HSE06+D3(BJ) predicts that a neutral Se antisite on the Pt site (next to 6 Se) in SnPt2SSe5 (space group No. 156) (36-atom supercell, elemental reference states) (remark: doubtful: it includes the strain energy of another functional's geometry) has a formation energy of 2.09 eV.
HSE gives a neutral Y-site vacancy (site 2 of 3) in La3Y5S8 (space group No. 166) (32-atom supercell, elemental reference states) (remark: doubtful: it includes the strain energy of another functional's geometry) a formation energy of 1.01 eV.